DFT results

Within r²SCAN, MnPd2As (Fm-3m) is found to have a Fermi velocity (RMS average) of 6.30 10⁵ m/s and a difference in squared plasma frequency (majority spin minus minority spin) of 7.7 eV².